Calculated properties

Ni2Si (space group Pnma), dissolved Ir, rich limits set by the pure elements or spontaneous vacancies, ignoring other compounds by PBEsol on r²SCAN geometries (remark: the same calculation in r2SCAN missed its lab check) -> activation energy for Ni-vacancy-mediated diffusion at equilibrium under Ni-rich conditions, referenced to the most stable site 2.57 eV, equilibrium activation energy for diffusion by the Ni vacancy mechanism, relative to its most stable site (Si-rich limit) 1.63 eV
Pb₂ZrTiO₆ (space group R3m, rhombohedral), point defect Ptᵢ by G0W0 from r²SCAN + r²SCAN relaxation energies (remark: a lower state may be missing; spin-orbit coupling matters here, and is left out; less sure for a partly filled d or f shell; a charge may not be stable; the host's gap is unsure; not converged with the cell's size; not checked against measurements) -> (4+/3+) charge transition level above the VBM 1.16 eV, (3+/2+) charge transition level above the VBM 1.07 eV
the aqueous oxidation of the Si-H bond of Si-H on the dimer of a nine-atom cage cut from Si(100) and capped with H (a cluster model of silicon) by ClO⁻, 3 further explicit waters, etchant at 1 mol/L, multistep oxidation by ωB97M-V/SMD//B3LYP-D4 (remark: this method missed its lab check; only the oxidant's O transfer was searched, and its Cl transfer may be much faster) -> activation free energy at 25 °C (largest rise from the reactants or any earlier minimum) 89.5 kJ/mol, per-bond log10 TST rate (rate in s⁻¹) for 1 M etchant at T = 25 °C -2.9, log_10 of the per-bond second-order Eyring rate constant (M⁻¹ s⁻¹) at 25 °C in the dilute limit -2.9
monoclinic HfO₂, La(Hf)-W(Hf), charge -1, spin 1, about C1 symmetry, nucleus: Hf with 7 O at 2.04 to 2.24 Å, 3.38 Å from the atom with the most spin by r²SCAN on HSE06 geometries (remark: hardly checked against measurements for such a metal; the isotropic part lacks core polarization) -> ¹⁷⁷Hf Fermi contact hyperfine interaction 8.45 MHz, ¹⁷⁷Hf dipolar HFC A_dip (A∥ = A_iso + 2A_dip) 0.23 MHz
amorphous ternary oxide containing indium and gallium in a mole ratio of 3 to 1, O atom (bonded to 3 In; 3.36 Å from the defect) at an O vacancy with one H 2.3 Å away (charge -1; as H on metal; the missing O was bonded to 4 In; the metals nearest to the vacant site are Ga at 1.6 Å, In at 2.2 Å, In at 2.3 Å, In at 2.6 Å and In at 3.7 Å) by r²SCAN (remark: not checked against measurements; a learned potential made the glass; it may ionize in a larger cell; metals trap two of the electrons, and in HSE06 such forms are almost never as stable as charge +1; without the cell's charged background, about 0.2 eV higher per unit of positive charge; with the core hole its sign may differ) -> initial-state O 1s core-level binding energy shift relative to the O average in the defect-free film 0.04 eV, O 1s BE shift (initial state only, same atom, defective minus pristine) 0.15 eV
the aqueous cleavage of the Si-N bond of Si(NH2)2(OH)-NHSiH3 (a cluster model of silicon nitride) by H3PO4, 1 further explicit water, etchant at 1 mol/L, associative path by ωB97M-V/SMD//B3LYP-D4 (remark: this method missed its lab check) -> ΔG(separated reactants → product complex) at 25 °C -55.0 kJ/mol
low quartz (SiO₂), Ge(Si)-Cuᵢ, charge 0, spin 1/2, about C1 symmetry, nucleus: Si with 4 O at 1.61 to 1.62 Å, 2.78 Å from the atom with the most spin by HSE06 (remark: this charge is never the stable one; the isotropic part lacks core polarization) -> ²⁹Si principal hyperfine coupling constant (smallest in magnitude) -1.89 MHz, ²⁹Si hyperfine parameter A_2 (principal values ordered by magnitude) -2.18 MHz, largest-magnitude principal value of the ²⁹Si hyperfine tensor -7.59 MHz
perovskite BaTiO3 with 1 Bi for Ba and 1 Sc for Ti in 8 formula units, one quasi-random cell, stress-free by HSE06 on r²SCAN+rVV10 geometries (remark: not checked against measurements) -> excess energy over a mechanical mixture of 0.875 perovskite BaTiO₃ and 0.125 perovskite BiScO₃ 7.8 meV per formula unit
amorphous multicomponent oxide with In, Ga and Zn cations in a mole ratio of 2:1:3, O atom (of a hydroxyl; neighbours Zn at 2.03 Å (which has 4 O), In at 2.16 Å (5 O), In at 2.41 Å (6 O); H at 1.019 Å; 1.02 Å from the defect) at interstitial H (charge +1; as a hydroxyl; nearest metals Zn at 2.4 Å, Zn at 2.4 Å, In at 2.7 Å, In at 2.8 Å and In at 2.8 Å), 1 eV broadening, energy scale calibrated to ZnO's measured peak by LAK with a full core hole on r²SCAN geometries (remark: not checked against measurements; a learned potential made the glass) -> O K-edge absorption cross section at the 1st of 2 peaks 0.83 Mb, σ_abs at O K-edge peak 2 of 2 1.49 Mb
HfO₂/SiO₂ on a (001)-oriented silicon substrate, added Al atom (bonded to 1 O at 1.70 Å and 2 Si at 2.38 Å; 0.7 Å into the Si from the Si/SiO2 interface at the channel's upper face) at a Si dangling bond (backed by two Si and one O) with Al in place of the Si (charge 0; 0.7 Å into the Si from the Si/SiO2 interface at the channel's upper face) in a stack by PBEsol ΔSCF on HSE06 geometries (remark: atoms' shifts narrowly missed their lab check; one small model of the interface; a final state kept from drawing electrons into an empty level) -> Al 2p peak position in binding energy (zero at the Si VBM, one-point experimental calibration) 73.65 eV
the product complex of the gas-phase protolysis SiF2(NH2)2 + NH3 → SiF(NH2)3 + HF, singlet by PBE0-D3(BJ)//ωB97X-D3(BJ) (remark: not checked against measurements) -> enthalpy minus the summed enthalpies of the isolated reactants, all at 298 K 37.9 kJ/mol
amorphous multicomponent oxide with In, Ga and Zn cations in a mole ratio of 2:1:1, O atom (bonded to 1 In and 2 Ga; 3.66 Å from the defect) at an O vacancy with one H 3.7 Å away (charge -1; as H on metal; the missing O was bonded to 1 In, 1 Ga and 1 Zn; the metals nearest to the vacant site are In at 2.2 Å, In at 2.6 Å, Ga at 3.3 Å, Zn at 3.6 Å and Ga at 3.8 Å) by r²SCAN (remark: not checked against measurements; a learned potential made the glass; it may ionize in a larger cell; metals trap two of the electrons, and in HSE06 such forms are almost never as stable as charge +1; includes a lasting rearrangement of the glass; without the cell's charged background, about 0.2 eV higher per unit of positive charge; with the core hole its sign may differ) -> initial-state O 1s core-level binding energy shift relative to the O average in the defect-free film -0.17 eV, O 1s BE shift (initial state only, same atom, defective minus pristine) -0.03 eV
dissociation of adsorbed Ta(CH₃)₂(NH) to adsorbed Ta(CH₃)₂ and NH on N-terminated ε-TaN(10-11) by rev-vdW-DF2 (remark: this method puts whole depositions too far uphill) -> energy of reaction with all species adsorbed separately 0.48 eV
SrF₂ surface with (111) orientation, reaction Sr* + 2 F* + HBr(g) → Sr vacancy + SrFBr(g) + HF(g) at a top Sr atom (originally bonded to 7 F), 1.29 nm² cell by r²SCAN+rVV10 (remark: this method missed its lab check on which materials etch) -> net reaction energy per atom removed 6.33 eV
a Se vacancy near the interface of amorphous Al2O3 on monolayer WSe2, 1.6 Å into the monolayer WSe2 from interface 1, at a site bonded to 3 W by HISS (remark: one site in one model; includes a wider rearrangement of the stack; the same calculation in HSE06 missed its lab check) -> effective Hubbard correlation energy U of the defect at charge -1 0.77 eV
monoclinic ZrO₂, point defect Zrᵢ, net spin 0 μB at charge +2 and 1 μB at charge +1 by HSE06 (remark: a lower electronic state was found; such barriers missed their lab check, and real ones can be far lower) -> classical barrier to electron trapping by the defect in charge state +2, from configuration-coordinate curves 0.13 eV, nonradiative electron capture barrier in the Marcus approximation, charge state +2 before capture 0.11 eV
rutile GeO₂, point defect Cu(Ge), charge -2, spin 1/2, about C2h symmetry, nucleus: Ge with 6 O at 1.79 to 1.93 Å, 3.44 Å from the atom with the most spin, mean of 4 alike by r²SCAN on HSE06 geometries -> ⁷³Ge quadrupolar coupling constant 37.1 MHz, site spin magnetisation (Voronoi-cell integration) -0.002 electrons
amorphous ternary oxide containing indium and gallium in a mole ratio of 2 to 1, O atom (bonded to 1 In and 2 Ga at 1.84 to 2.04 Å), defect-free, quenched sample 6 by r²SCAN with semicore states (remark: such values missed their lab check; a learned potential made the glass) -> nuclear quadrupole coupling constant C_Q of ¹⁷O 5.42 MHz
one V atom on free-standing monolayer 1T-ZrS2 with two S vacancies, one in each face and as close as they can be by RPBE on r²SCAN+rVV10 geometries (remark: the same calculation in r2SCAN+rVV10 missed its lab check; includes a lasting relaxation of the sheet; the empty opening is metastable) -> E_sheet + E_free atom − E_sheet+atom at the most stable site 3.97 eV, energy at the top of the pass-through barrier, relative to the atom far from the sheet -2.50 eV, energy of the lowest-energy site referenced to the adatom on the pristine sheet -0.30 eV, relative energy of the pass-through transition state (zero: adatom on pristine sheet) 1.17 eV
amorphous phase of HfAl₂O₅, reaction Al-O + H2 → Al-H + H-O of one molecule with one Al-O bond, at one 1.73 Å bond picked for a low product, with the attacked Al bonded to 4 O, and the leaving O to 3 Al at angles of 116° and 125° to the bond by r²SCAN+rVV10 (remark: barely checked against measurements; a learned potential made the glass; probably about 0.2 eV too low, to judge by coupled cluster on molecules; the search is unsure in glasses with a metal; the attacked bond doesn't fully break) -> transition-state energy relative to the gas-phase molecule and pristine glass 1.44 eV, activation energy relative to the molecule's lowest-energy state next to the bond 0.97 eV
Zn₄SeS₃ (space group P-43m, cubic), point defect Nᵢ, an ordered alloy by DD-RSH-CAM (remark: a lower state may be missing; this method missed its lab check) -> (+/0) charge transition level above the VBM 1.37 eV, donor ionization energy (+/0) 2.34 eV, acceptor ionization energy (0/−) 2.66 eV, (0/−) charge transition level below the CBM 1.05 eV
bare Al(111) surface, ordered monolayer of the amine C12H27N (R-NH2 → RNH2*, R = dodecyl) by rev-vdW-DF2 (remark: this kind of calculation missed its lab check) -> optimal packing density among 3.63, 4.15 and 4.84 (lowest energy per molecule) 3.63 molecules/nm²
CoCp2 adsorbed on Co/Si-terminated CoSi(100) precovered with 1.9 (Cp) per nm², 1.56 nm² cell by rev-vdW-DF2 (remark: this method missed its lab check on clean surfaces) -> adsorption energy ΔE_ads (exothermic negative) -1.40 eV, E_ads − E_ads(clean surface), positive if weaker 0.01 eV
tetragonal SrTiO3 (space group I4/mcm), Mg on Ti's site next to a vacancy of O, charge +1, spin 1/2, on the O site with 4 Sr and 2 Ti at a mean 2.49 Å, about C1 symmetry, nucleus: O with 2 Ti at 1.87 to 2.07 Å and 3 Sr at 2.60 to 3.04 Å, 2.69 Å from the atom with the most spin by HSE06 (remark: this charge is never the stable one; some of the distortion may be the host's own) -> Fermi contact hyperfine coupling a_iso of ¹⁷O -1.12 MHz, A_dip(¹⁷O) (A∥ = A_iso + 2A_dip) -2.72 MHz, quadrupolar coupling constant χ of oxygen-17 -1.34 MHz, electric field gradient asymmetry parameter 0.79, site spin magnetisation (Voronoi-cell integration) 0.012 electrons, site-projected net spin of p character (PAW sphere) 0.013 electrons
elementary step SiH₃CH₃* → SiH₂CH₃* + H* on RuSi(110) (CsCl structure, Ru/Si termination) precovered with 7.2 Cl nm⁻², 0.97 nm² cell by optB88-vdW//rev-vdW-DF2 (remark: not checked against measurements; the layer rearranges into a higher form than its reference, and a lower one may exist; the surface itself rearranges) -> energy of reaction with all species adsorbed separately 0.11 eV
ligand redistribution ReF₆(g) + SiH(CH₃)₃(g) → ReHF₅(g) + SiF(CH₃)₃(g) by ωB97M-V//ωB97X-D3(BJ) (remark: not checked against measurements; part of the path wasn't followed, so the barrier may be higher; strong spin-orbit coupling is left out) -> activation enthalpy at 298 K relative to the separated reactants on the doublet surface 33.7 kJ/mol
MoN (space group Pnma), B migration by the interstitial mechanism, at rest B takes a site of N and pushes that atom out, at the highest saddle for diffusion in three dimensions, B next to 2 N by r²SCAN -> net Bader charge of boron 0.89 e, Bader atomic volume of boron 4.3 Å3
gaseous SbCl2(NEt2), name: dichloro(diethylamido)antimony by binary-encounter-Bethe (BEB) theory on G0W0 levels//ωB97X-D3(BJ) (remark: not checked against measurements) -> total ionisation cross section σ_ion for 70 eV electrons 25.5 Å², total ionisation cross section σ_ion for 100 eV electrons 24.4 Å², total ionisation cross section σ_ion for 200 eV electrons 18.9 Å², total ionisation cross section σ_ion for 500 eV electrons 10.8 Å², total ionisation cross section σ_ion for 1000 eV electrons 6.49 Å²
amorphous ternary oxide containing gallium and zinc in a mole ratio of 1 to 2, O atom (bonded to 2 Ga and 1 Zn at 1.80 to 1.98 Å), defect-free, quenched sample 3 by LAK on r²SCAN geometries (remark: such values missed their lab check; a learned potential made the glass) -> nuclear quadrupole coupling constant C_Q of ¹⁷O 3.98 MHz
reaction Ir(cod)(Cp)* + H* → Ir(cod)* + CpH* on Ir(211), cod: 1,5-cyclooctadiene by rev-vdW-DF2 (remark: the saddle is only one stage's, and another may be higher; the barrier may be far too high, as the path may not begin at the reactant's lowest pose; DFT didn't follow the whole path) -> Ir-C separation at the saddle point for the dissociating bond 3.69 Å, forming C-H bond distance at the TS 1.11 Å, ν‡ (magnitude of the imaginary frequency, fixed slab) 36 1/cm, net Bader charge on the adsorbate in the activated complex 0.02 e, ZPE correction to E_a,fwd 0.00 eV
acetylacetone (enol) adsorbed on Cu(100), with half a layer of Cl in fourfold hollows (c(2×2)), coverage 0.99 per nm², intact by rev-vdW-DF2 (remark: not checked against measurements) -> adsorbate binding energy E_b (more negative = stronger binding) -0.40 eV
the reaction Al(Me-amd)(CH3)2* → Al(Me-amd)(CH3)* + CH3* on Al-terminated NiAl(100), Me-amd: N,N'-dimethylacetamidinate by optB88-vdW//rev-vdW-DF2 (remark: this method puts whole depositions too far uphill) -> energy of reaction with all species adsorbed separately -0.59 eV